First-principles data

compound	case	functional	remark	¹⁷O quadrupolar coupling constant C_Q [MHz]	η (EFG)
amorphous oxide with a metal composition of In:Ga:Zn = 1:3:6	O atom (bonded to 1 In, 1 Ga and 2 Zn; 3.33 Å from the defect) at an O vacancy (charge 0; the missing O was bonded to 1 Ga and 3 Zn; nearest metals Ga at 1.4 Å, Zn at 1.7 Å, Zn at 1.8 Å, Zn at 2.5 Å and Zn at 3.5 Å)	r2SCAN	such values missed their lab check; a learned potential made the glass	-2.68	0.40